DFT results

## Bi<sub>3</sub>SbO<sub>4</sub>Br<sub>4</sub>, nanosheet
PBEsol results
remark: doubtful: the cell and its end members may not have kept one structure
mixing energy relative to isostructural BiOBr and SbOBr sheets: -4.795 meV atom⁻¹

## BiSbO<sub>2</sub>Br<sub>2</sub>, nanosheet
PET-OMat-S (machine-learned potential) results
remark: doubtful: the cell and its end members may not have kept one structure
mixing energy relative to isostructural BiOBr and SbOBr sheets: -14.89 meV atom⁻¹